Calculations on In-site Co (Co_{In}) in c-indium(III) oxide (In site with O coordination number 6 and average bond distance 2.18 Å, supercell moment 1 μB for charge +1, 2 μB for charge 0, metastable atomic arrangement for charge 0) with HSE (remark: a lower electronic state was found; such values missed their lab check) yield a relaxation energy (charge +1, from the geometry of charge 0) of 0.94 eV, a Huang Rhys factor (charge +1, from the geometry of charge 0) of 22, an effective phonon energy (charge +1, along the +1/0 configuration coordinate) of 39 meV, a relaxation energy (charge 0, from the geometry of charge +1) of 1.04 eV, a Huang Rhys factor (charge 0, from the geometry of charge +1) of 27 and an effective phonon energy (charge 0, along the +1/0 configuration coordinate) of 35 meV.
With r²SCAN+rVV10 on rev-vdW-DF2 geometries, we obtain for an ordered monolayer of the carboxylic acid C13H10O2 (R-COOH → RCOO* + H*, R = biphenyl-4-yl, H* on a surface anion) on bare rutile TiO2(110) (Γ = 3.49 molecules nm⁻², 2/cell) (remark: this kind of calculation missed its lab check; sensitive to the slab's thickness; such changes were mostly too negative) a change in work function on coating (the step in the vacuum level, with no band bending) of -1.74 eV.
Calculations on the polar Pca2₁ phase of ZrO2 with 3.12 cat.% Sc and H on 1.56% of anion sites (zero stress, one Zr31ScO63H special quasirandom structure (SQS)) with r²SCAN+rVV10 yield a volume per cation site of 33.85 Å³ and a mean polar displacement of the anions from their fluorite sites of 0.285 Å.
Calculations on P on Si's site next to interstitial H in α-quartz SiO2 (P3221) (net spin 0 μB at charge 0 and 1 μB at charge -1) with r²SCAN (remark: one charge is never the lowest (negative U); this method missed its lab check) yield a transition level above valence band (0/-1) of 6.31 eV and a transition level below conduction band (0/-1) of 0.30 eV.
Calculations on the wet-etch step in which aqueous OH⁻ breaks the Si-O bond of the SiO2 cluster model Si(OH)2F-OSiH3 (associative attack at 1 molar etchant, with 6 more water molecules included explicitly) with r²SCAN-D4/SMD//B3LYP-D4 (remark: this method missed its lab check; in ωB97M-V/SMD it lies below a neighboring minimum, so is no barrier from that side) yield a Gibbs energy of the second transition state relative to the separated reactants (H transfer, 25 °C) of 13.0 kJ/mol and a Gibbs energy of the third transition state relative to the separated reactants (2 H transfers, 25 °C) of 9.1 kJ/mol.
With r²SCAN, we obtain for a C dangling bond (backed by three Si) with added F near the interface of SiO2 on the polar faces of 4H-SiC (model 2) (0.9 Å into the 4H-SiC from interface 2, the C face, (000-1), of 4H-SiC against SiO2) (remark: one site in one model; shallow levels aren't counted; a lower structure may be missing) a stable charge across the gap of 4H-SiC of 0.00 e.
Calculations on Hf on Al's site next to interstitial O in alpha-Al2O3 (R-3c) (charge 0, spin 1/2, about C1 symmetry, nucleus: O with 3 Al at 1.84 to 1.98 Å and 1 O at 1.88 Å, with the most spin) with PBEsol on HSE06 geometries (remark: this charge is never the stable one) yield an isotropic ¹⁷O hyperfine coupling a of -41.6 MHz, an axial ¹⁷O hyperfine coupling b (A∥ = a + 2b) of -81.8 MHz, a quadrupole coupling eQVzz/h of ¹⁷O of -5.38 MHz and a net spin on the atom (in its Voronoi cell) of 0.478 electrons.
Calculations on gaseous SiCl2(C2H4) (name: dichloro(ethylene)silicon) with binary-encounter-Bethe (BEB) theory on Hartree-Fock orbitals with an ωB97M-V threshold (remark: this method missed its lab check) yield a peak total electron-impact ionization cross section of 13.9 Å².
With r²SCAN, we obtain for an Au atom occupying an Ir site in amorphous Ir45Ta55 (mean value over the sites sampled) (remark: not checked against measurements; a learned potential made the glass; only 2 sites gave a value) a substitution energy (against bulk Au and bulk Ir) of 1.25 eV.
Calculations on the reaction Rh(MeCp)(chd)* + O* → Rh(cyclo[CH2CHCHCHCHCH])(MeCp)* + OH* on Rh(100) (chd: 1,3-cyclohexadiene) with optB88-vdW//rev-vdW-DF2 (remark: this method puts whole depositions too far uphill; an adsorbed state has a lower form, perhaps behind a barrier; a bond is so stretched that an adsorbate may be little more than its pieces) yield a reaction energy (each species adsorbed separately) of -3.02 eV.
With PBEsol on r²SCAN+rVV10 geometries, we obtain for a short-circuited Ni(001)/PbZr0.5Ti0.5O3(001)/Ni(001) capacitor with a tetragonal P4mm film (16 cation planes thick, ending in (Zr,Ti)O2 below and PbO above, ordered alloy, fcc Ni strained to fit the film, single domain, at the bottom electrode) (remark: the same calculation in r2SCAN+rVV10 missed its lab check; an interface reacted; carriers spilled into the film in r2SCAN+rVV10, so barriers and fields reflect a pinned band edge, not the interface; includes any change in the interface's bonding) a change in the electron barrier on polarization switching (pointing away from the electrode minus toward it) of 1.49 eV.
Calculations on CH3CHNHCH3* → CH3CNHCH3* + H* on Co/Si-terminated CoSi2(110) with harmonic transition-state theory on RPBE//rev-vdW-DF2 yield a log10 of the forward rate constant in s⁻¹ (200 °C) of 0.8, a log10 of the forward rate constant in s⁻¹ (300 °C) of 2.9, a log10 of the forward rate constant in s⁻¹ (400 °C) of 4.4 and a log10 of the backward rate constant in s⁻¹ (300 °C, per site at unit coverages) of 7.2.
With G0W0@ωB97X-D3(BJ)//ωB97X-D3(BJ), we obtain for gaseous GaF(OH) (name: fluoro(hydroxo)gallium) (remark: not checked against measurements) a binding energy of occupied level 1 (counted from the highest, with levels of like energy grouped) of 9.5 eV, a binding energy of occupied level 2 (counted from the highest, with levels of like energy grouped) of 12.3 eV, a binding energy of occupied level 3 (counted from the highest, with levels of like energy grouped) of 12.9 eV, a binding energy of occupied level 4 (counted from the highest, with levels of like energy grouped) of 14.0 eV, a binding energy of occupied level 5 (counted from the highest, with levels of like energy grouped) of 14.1 eV and a binding energy of occupied level 6 (counted from the highest, with levels of like energy grouped) of 15.0 eV.
With PBE0-D3(BJ)/SMD//B3LYP-D4, we obtain for Ge-H cleavage, Ge(SiH3)3-H cluster for SiGe, OH⁻ with N(CH3)4⁺, aqueous (cluster + 3 explicit waters, 1 mol dm⁻³ etchant as a preassociated complex, alternative path no. 2, associative) (remark: this method missed its lab check; ωB97M-V's barriers for Ge and SiGe are far above those from measured etch rates) a Gibbs energy barrier at 25 °C (largest rise from the reactants or any minimum reached first) of 119.7 kJ/mol.
Calculations on the third transition state for hydrolysis of the Si-O bond of SiF3-OSiF3, a cluster model of SiO2, by water assisted by H3PO4 in aqueous solution (3 further explicit waters, etchant at 1 mol/L, associative path; at this point: Si-O breaks and H transfer) with B3LYP-D4/C-PCM yield a Si-O distance (bond to the leaving group) of 2.265 Å and a magnitude of the imaginary frequency of 416 cm-1.
Calculations on a Ta–Ga defect pair (Ta_{Hf}–Ga_{Hf}) in HZO (Pc, No. 7) (polar orthorhombic phase, Hf and Zr in alternate (001) planes, charge -1, spin 1/2, about C1 symmetry, nucleus: O with 1 Ta at 2.04 Å, 1 Zr at 2.13 Å and 1 Hf at 2.15 Å, 2.04 Å from the atom with the most spin) with HSE yield a principal ¹⁷O hyperfine value (smallest in size) of -3.34 MHz, a principal ¹⁷O hyperfine value (middle in size) of 7.25 MHz, a principal ¹⁷O hyperfine value (largest in size) of 8.46 MHz and a core-polarization part of the isotropic ¹⁷O hyperfine coupling of 0.96 MHz.
With r²SCAN+rVV10, we obtain for the reaction Si-N + HCl → Si-Cl + H-N of one molecule with one Si-N bond in Si-rich hydrogenated amorphous silicon nitride (a-SiN:H, 13 at.% H, Si52N56H16 supercell) (at one 1.78 Å bond picked for a low transition state, with the attacked Si bonded to 3 N and 1 Si, and the leaving N to 3 Si at angles of 103° and 113° to the bond, with the molecule beside it, before it reacts) (remark: the glass is a bond-switching model) a Bader charge of the attacked Si of 2.71 e, a Bader charge of the leaving N of -2.28 e, a Bader charge of the molecule's Cl of -0.38 e and a Bader charge of the transferred H of 0.34 e.
With HSE06 (partly with r²SCAN force constants) + T-matrix and Boltzmann transport, we obtain for Co on C's site in 3C-SiC (F-43m) (charge +2, 1 unpaired electron, Co relaxed off the site, like an interstitial beside a vacancy, no free-carrier scattering, 1e20 defects/cm³) (remark: the same calculation in r2SCAN missed its lab check on dopants that give free carriers; the defect's scattering is probably a little low; leaves out scattering by the defect's spin or reorientation; may not be converged in the phonon mesh; from a small supercell, whose images affect the defect strongly; rough, as a distortion around the defect is nearly unstable) a lattice thermal conductivity at 300 K (free paths limited by boundaries to 20 nm) of 26.9 W/(m K), a lattice thermal conductivity at 300 K (free paths limited by boundaries to 100 nm) of 50.4 W/(m K) and a lattice thermal conductivity at 300 K (free paths limited by boundaries to 1000 nm) of 70.3 W/(m K).
With ωB97X-D3(BJ), we obtain for the reactant complex of the gas-phase protolysis WO2Cl2 + CH3C(O)OH → WO2(CH3C(O)O)Cl + HCl (singlet) a H-Cl distance (bond that the reaction forms) of 4.33 Å and a H-Cl Mayer bond order (bond that the reaction forms) of 0.00.
With r²SCAN ΔSCF on HSE06 geometries, we obtain for a Si atom (bonded to 1 O at 1.62 Å and 3 Si at 2.33 to 2.34 Å; bonded to the added O; 9.0 Å into the Si from the interface) at interstitial O (charge 0; 7.9 Å into the Si from the interface) in a stack of SiO2 on Si(110) (remark: atoms' shifts narrowly missed their lab check; one small model of the interface; the frozen core made Si's shifts 12% too large in test molecules) a core-level Si 2p binding-energy shift (relative to the mean line inside the Si without the defect) of 0.61 eV.
Calculations on a single Ag adatom at a B step (with a triangular microfacet) of Pt(111) with r²SCAN+rVV10 (remark: this method missed its lab check on metal adatoms; the slab's magnetism may be an artefact) yield an adsorption energy at the step's foot, from the free atom (negative if bound) of -3.511 eV.
With r²SCAN+rVV10 in VASP, we obtain for GaMe3 adsorbed on Ge(111), with one Cl on each top Ge atom (molecular adsorbate, areal density 0.80 nm⁻²) (remark: not checked against measurements) an adsorption energy (negative if bound) of -0.38 eV.
Calculations on the aqueous cleavage of the Si-Si bond of Si(OH)3-SiH2CH3 (a cluster model of carbon-doped silicon) by water (associative mechanism in pure water, 3 extra explicit H2O, alternative to the lowest-energy path found) with r²SCAN-D4/SMD//B3LYP-D4 (remark: this method missed its lab check) yield a Gibbs energy barrier at 25 °C (largest rise from the reactants or any minimum reached first) of 117.2 kJ/mol.
Calculations on the aqueous cleavage of the Si-B bond of SiF3-BH3⁻ (a cluster model of boron-doped silicon) by HF (associative attack at 1 molar etchant, with 3 more water molecules included explicitly) with ωB97M-V/C-PCM//B3LYP-D4 (remark: this method missed its lab check) yield a Gibbs energy barrier at 25 °C (largest rise from the reactants or any minimum reached first) of 124.9 kJ/mol and a log10 of the Eyring rate per bond in s⁻¹ (25 °C, 1 mol/L of etchant) of -9.1.
Calculations on the H3PO4-aided aqueous reaction of water with the SiCN model cluster SiF3-N(CH3)SiH3 that breaks the Si–N bond (associative attack at 1 molar etchant, with 3 more water molecules included explicitly) with r²SCAN-D4/SMD//B3LYP-D4 (remark: this method missed its lab check; the change with temperature is unreliable; ωB97M-V's Si-N barriers are far below those from measured etch rates) yield a log10 of the Eyring rate per bond in s⁻¹ (80 °C, 1 mol/L of etchant) of 5.9 and a log10 of the Eyring rate per bond in s⁻¹ (160 °C, 1 mol/L of etchant) of 6.0.
Calculations on GaP (F-43m) with Ge on 6.25% of the Ga sites (1.5×10²¹ cm⁻³) (periodic array of neutral dopants, at the undoped r2SCAN lattice, no spin-orbit coupling) with r²SCAN (remark: the same calculation in HSE06 missed its lab check) yield an optical effective mass (undoped host with as many electrons in rigid bands) of 0.402 m_e and a unscreened plasma energy (undoped host with as many electrons in rigid bands) of 2.30 eV.
Calculations on a Ga atom (bonded to 4 O at 1.82 to 1.87 Å) in amorphous Ga-Zn oxide (Ga:Zn = 2:1) (defect-free, quenched sample 6) with HSE06 on r²SCAN geometries (remark: such values missed their lab check; a learned potential made the glass) yield a quadrupole coupling C_Q of ⁷¹Ga of 20.3 MHz.
Calculations on a pair of As atoms, each substituting for Si, in nickel monosilicide (Pnma, No. 62) (MnP-type, supercell with 96 lattice sites) with PBEsol on rescaled r²SCAN geometries (remark: not checked against measurements; only an order of magnitude, with no vibrational entropy) yield a log10 of the equilibrium pairing constant (the pairs' concentration over the product of the lone atoms', all per host atom, in dilute solution at 100 °C) of 0.8 and a log10 of the equilibrium pairing constant (the pairs' concentration over the product of the lone atoms', all per host atom, in dilute solution at 400 °C) of 0.7.
Calculations on Cd-substituted AlAs (F-43m, 1.56% Cd occupancy on the Al site, 3.4×10²⁰ cm⁻³) (periodic charge-neutral doping, pristine r2SCAN lattice constants, SOC not included) with r²SCAN (remark: not checked against measurements; its carriers are neither clearly free nor bound) yield a shift of the conduction band edge on doping (aligned at the host's cores) of 0.027 eV, a spectral weight kept by the conduction band edge of 99 % and a share of the conduction band edge on Cd of 0.7 %.
Calculations on one HCl molecule in GeSe2 in the amorphous state (at one cell's bottleneck, in a ring of 10 Ge and 10 Se atoms, centred 2.49 Å from the nearest atom of the undisturbed glass, closest contact H to Se 2.03 Å) with transition-state theory on r²SCAN+rVV10 (remark: not checked against measurements; a learned potential made the glass; uncertain by an order of magnitude or more; a real film may be far more permeable) yield a log10 of the permeability in mol/(m s Pa) (that cell's, dilute gas, 200 °C) of -18.4 and a log10 of the permeability in mol/(m s Pa) (that cell's, dilute gas, 400 °C) of -17.5.
With DLPNO-CCSD(T)/CBS//B3LYP-D4 plus ωB97M-V/SMD solvation, we obtain for the Si-Ge bond-breaking step in wet etching of SiGe (modeled by the SiH2(GeH3)-GeH3 cluster) by liquid water (no additional explicit H2O molecules, 1 mol/L etchant, direct route without an adduct) (remark: this method missed its lab check; the change with temperature is unreliable; ωB97M-V's barriers for Ge and SiGe are far above those from measured etch rates) a log10 of the Eyring rate per bond in s⁻¹ (80 °C, in pure water) of -13.3 and a log10 of the Eyring rate per bond in s⁻¹ (160 °C, in pure water) of -9.2.
Calculations on the aqueous conversion of [Zr(C4H3O6)(OH)2(H2O)2]⁻ (distorted pentagonal bipyramidal, singlet, ligand bound by 1 alcohol O, 1 alcohol OH and 1 carboxyl O, protonated at coordinated alcohol O) to [Zr(C4H4O6)(OH)3]⁻ (octahedral, singlet, ligand bound by 1 alcohol OH and 2 carboxyl O, protonated at alcohol O and coordinated alcohol O) (balanced by liquid water; ligand, in any protonation state: L-tartrate) with PBE0-D3(BJ)/SMD//B3LYP-D4 with no outer waters (remark: not checked against measurements) yield a standard Gibbs energy change at 25 °C of -24.5 kJ/mol.